Computed values

crystal	space group	theory	result
Ni2As2O7	P1, No. 1	r2SCAN+U	Ni 3d PDOS per atom integrated over occupied states 8.2; band center ε_3d − E_VBM of occupied Ni states -2.35 eV; As 4s PDOS per atom integrated over occupied states 0.5; band center ε_4s − E_VBM of occupied As states -9.18 eV; As 4p PDOS per atom integrated over occupied states 1.2; band center ε_4p − E_VBM of occupied As states -5.38 eV
MgZn11Ga	C2/m, No. 12	DFT (r2SCAN)	elastic stiffness C44 26.5 GPa; elastic stiffness C55 30.2 GPa; elastic stiffness C66 31.7 GPa; elastic stiffness C15 2.1 GPa; elastic stiffness C25 -5.2 GPa; elastic stiffness C35 1.7 GPa
Li4FeHfO6	C2, No. 5	hybrid DFT (HSE06)	calculated band gap 1.6 eV
La2MgIn9	P4/mmm, No. 123	DFT (r2SCAN)	absorption cross section per unit volume of a small sphere in water from 400 to 700 nm 11 μm²/μm³; absorption cross section per unit volume of a small sphere in water from 700 to 1350 nm 2.2 μm²/μm³
Ba2SrSbN	P4/mmm, No. 123	r2SCAN+rVV10	N 2p PDOS per atom integrated over occupied states 4.8; N 2p-band center vs. E_F (occupied states) -1.29 eV
C14H16N8O4Pt	P-1, No. 2	r2SCAN+rVV10	hole mass 11° off [1−1−1] 41 m₀
YIrC	P42/mmc	DFT (r2SCAN)	mean net atomic charge of Y from Bader analysis 1.90 e; mean net atomic charge of Ir from Bader analysis -0.51 e; mean net atomic charge of C from Bader analysis -1.39 e
Rb2U3O8(SeO3)2	P-1, No. 2	DFT (r2SCAN)	Rb 4p PDOS per atom integrated over occupied states 6.0; band center ε_4p − E_VBM of occupied Rb states -8.71 eV; U 6d PDOS per atom integrated over occupied states 1.7; band center ε_6d − E_VBM of occupied U states -3.35 eV; U 5f PDOS per atom integrated over occupied states 2.6; band center ε_5f − E_VBM of occupied U states -1.87 eV
Ba6Sc2Al4O15	P2/c	DFT (r2SCAN)	avg. Bader vol. (Ba) 22.8 Å³; avg. Bader vol. (Sc) 8.6 Å³; avg. Bader vol. (Al) 3.6 Å³; avg. Bader vol. (O) 15.7 Å³
NaMg2InSe4	I-42m, No. 121	r2SCAN + spin-orbit coupling	r2SCAN band gap with spin-orbit coupling 2.51 eV
Y2NiGa3	P3m1, No. 156	DFT (r2SCAN)	interband part of Im ε(ω) at a photon energy of 3 eV 12; interband part of Im ε(ω) at a photon energy of 5 eV 9.4
YUPt6	P4/mmm, No. 123	DFT (r2SCAN)	total magnetic moment per atom 0.2 Bohr magnetons per atom